According to r2SCAN+U, Na2FeCl4 (space group Pbam, no. 55) has an effective mass of holes in the c direction of 6.9 m_e and a m_h* along a of 46 m_e.
At the r2SCAN meta-GGA level, Ti2NbPt3 (space group Imma) shows a cell volume per atom of 16 Å³ per atom.